gaseous PtBr2(CO)2⁺, doublet, cation of: dibromodicarbonylplatinum by ωB97X-D3(BJ) => platinum–bromine distance (centre to ligand) 2.415 Å, platinum–carbon distance (centre to ligand) 1.931 Å, θ(Br–Pt–Br) 70 degrees, smallest angle subtended at platinum by its bromine and carbon neighbours 98 degrees, largest ∠Br–Pt–C 168 degrees, θ(C–Pt–C) 94 degrees